Formula & Symmetry & System & Method & Result & experiment \\
\hline
Nb2Rh2B3 & C2/c & - & r2SCAN & density 8.95 g/cc; E_hull (compound itself excluded from the hull) 116 meV atom⁻¹; atomisation energy per atom 6.62 eV atom⁻¹; DOS(EF) 0.50 per eV per atom & - \\
Ir₂Sc₆B & #123 & - & r2SCAN & density 6.05 g/cc; E_hull (compound itself excluded from the hull) 273 meV atom⁻¹; atomisation energy per atom 5.46 eV atom⁻¹; DOS(EF) 0.80 per eV per atom & - \\
Pt₃NiCoMo₂ & #107 & - & r2SCAN & density 15.17 g/cc; E_hull (compound itself excluded from the hull) 79 meV atom⁻¹; atomisation energy per atom 5.58 eV atom⁻¹; DOS(EF) 0.82 per eV per atom & - \\
Nb₂Cu₃N₃S & #1 & no spin & r²SCAN+rVV10 & density 6.94 g/cc; atomisation energy per atom 5.44 eV atom⁻¹; DOS(EF) 0.266 per eV per atom & - \\
VMg₃CaO₅ & #160 & - & r²SCAN+U & density 3.95 g/cc; E_hull (compound itself excluded from the hull) 57 meV atom⁻¹ & - \\
α-TeO₂ & - & - & r²SCAN+rVV10 & density 6.06 g/cc; atomisation energy per atom 3.85 eV atom⁻¹ & density 6 g/cm³ (α (paratellurite), single crystal), cohesive energy 241.8 kcal/mol \\
MoZr₃N₆ & #63 & - & r2SCAN & density 5.57 g/cc; E_hull (compound itself excluded from the hull) 371 meV atom⁻¹; atomisation energy per atom 6.17 eV atom⁻¹; DOS(EF) 0.11 per eV per atom & - \\
Si₃B₁₀C & #8 & - & r2SCAN & density 2.51 g/cc; atomisation energy per atom 5.96 eV atom⁻¹ & - \\